Calculated properties

Al1 Ga1 In1 P3(110) surface (No. 36), slab thickness = 7.7 Å by r2SCAN+D3(BJ) -> E_surf 0.92 J m⁻²
As3 Ga4 In2 Sb3 (No. 157) by HSE -> calculated largest eigenvalue gap in the neighborhood of the Fermi level 0.277 eV, calculated HOMO-LUMO gap 0.277 eV
Ba2Au6Ge3 (P31m), neutral Au interstitial, 33-atom cell by r²SCAN -> maximum atomic displacement in the host lattice 0.187 Å
Hf3 N2 Zr1 (No. 12) by r²SCAN -> density of states within about 0.4 eV of the Fermi energy 0.624 states/eV per atom
MnAuZn2 (I-4m2), (100) surface, 4.0 Å film by vdW-DF2 (remark: doubtful) -> spin polarization near the Fermi level -38.95 %
CrB-type nickel monoboride(001) surface, slab thickness = 7.4 Å by r²SCAN -> average nearest-neighbor distance ⟨dNN⟩ 1.924 Å, distance between the top and bottom atomic planes of the slab 5.817 Å, minimum atomic pair distance r_min 1.779 Å
Cu3 In2 Pd4 (No. 12) by HSE -> bulk modulus 136 GPa
Cu1 Ga3 In1 (No. 11) by r²SCAN -> volume 17.8 Å³/atom
Ag2 Al1 Ba1 Se4 (No. 23), neutral Ag_Al center, vs. pure elements, 32 atoms/cell by HSE (remark: doubtful: it includes the strain energy of another functional's geometry) -> ΔEf 3.99 eV
Ca1 O6 Sr2 Tc1 (No. 87) by r²SCAN -> volume 13.7 Å³/atom
Ag1 Y3 Zn2 (No. 123) by r2SCAN+D3(BJ) -> volume 22.5 Å³/atom
TiPtSe4 (C2/m), sheet, 3 layers by optB88-vdW -> ionization energy 5.43 eV